Computed values

Our DFT code and PySCF (periodic CASCI) predicts that K2SiF6:Mn⁴⁺ at 4 GPa has a ⁴T2 absorption of 2.544 eV, a Stokes shift of ⁴T2 of 0.412 eV and an emission energy of 1.818 eV.